Q: What does HLE17 give for NiCoAl5 intermetallic (space group P4/mmm, tetragonal)?
A: The density of states within about 0.4 eV of the Fermi level is 0.294 states/eV per atom.

Task: estimate the SevenNet-0 (machine-learned potential) result for Hf5Mn4Fe intermetallic (space group P4/mmm, tetragonal).
Answer: lowest optical phonon at the zone centre (negative if imaginary) 16.49 cm⁻¹

Q: What does r2SCAN give for the (101) facet of tungsten boride (W3B2) (space group P4/mbm, tetragonal) (7.0 Å thin film)?
A: The work function is 4.3 eV.

Q: What does r2SCAN+SOC give for the (010) facet of VWAsP (space group Pmn21, orthorhombic) (11.4 Å thin film)?
A: The density of states within about 0.2 eV of the Fermi level is 0.511 states/eV per atom.

Q: What does HSE06+SOC give for substitutional Mn on the Cd site (Mn_{Cd}) in cadmium carbodiimide (space group R-3m, rhombohedral) (1 out of 13)?
A: The theoretical widest gap near the Fermi level is 3.380 eV, the theoretical gap between filled and empty levels is 3.380 eV, the net spin moment of the cell is 4.998 μB, the largest spin moment on one atom is 4.545 μB and the largest orbital moment on one atom, in size is 0.000 μB.

Task: estimate the r2SCAN+SOC result for neutral Mg on the Au site (Mg_{Au}) in Mg4Au2Sn intermetallic (space group R-3m, rhombohedral) (relative to the pure elements, supercell of 28 atoms).
Answer: defect formation energy 1.7 eV

Task: estimate the TM result for Mg5Bi (space group R32).
Answer: density of states within about 0.2 eV of the Fermi level 0.480 states/eV per atom

Task: estimate the HSE06 result for substitutional Au on the Ag site (Au_{Ag}) (site 2 of 2) in AgAl5 intermetallic (space group P3m1, trigonal) (1 out of 8).
Answer: substitution energy -0.5 eV